We ran HSE on substitutional bromine on the nitrogen site in MnN [#225] (sublattice concentration 1/16) (remark: not the ground state; doubtful: it includes the strain energy of another functional's geometry) and found that its substitutional energy is 4.0 eV. When Pd<sub>2</sub>Au<sub>5</sub>Ag<sub>2</sub> [#12] is calculated with PET-OMAD-S (machine-learned potential), the average volume per atom is 16 Å^3/atom. When Al<sub>4</sub>Te<sub>3</sub>S [#221] is calculated with PET-OMat-S (machine-learned potential), the formation energy from the elements is -0.2 eV atom⁻¹. We ran HSE on a neutral titanium-site vacancy (site 1 of 2) in CaTi<sub>4</sub>O<sub>8</sub> [#166] (26-atom supercell, referenced to the pure elements) (remark: doubtful: it includes the strain energy of another functional's geometry) and found that its energy of formation is 7.4 eV. When the (010) surface plane of Sc<sub>6</sub>PAs<sub>5</sub> [#12] (film 11.4 angstroms in thickness) is calculated with r2SCAN+D3(BJ), the E<sub>vac</sub> − E<sub>F</sub> is 4.3 eV. When the (100) surface plane of In<sub>4</sub>GaAs<sub>2</sub>Sb<sub>3</sub> [#44] (film 8.9 angstroms in thickness) is calculated with r²SCAN, the electron affinity is 3.9 eV. When ZnGePAs [#24] is calculated with LDA, the calculated maximum gap around the Fermi energy is 0.624 eV and the calculated HOMO-LUMO energy gap ΔE<sub>HL</sub> is 0.624 eV. When substitutional germanium on the aluminum site (site 5 of 6) in Al<sub>3</sub>N<sub>2</sub>P [#8] (sublattice concentration 1/36) is calculated with r2SCAN+D3(BJ)-ATM+SOC, the calculated maximum gap around the Fermi energy is 0.450 eV and the calculated HOMO-LUMO energy gap ΔE<sub>HL</sub> is 0.000 eV.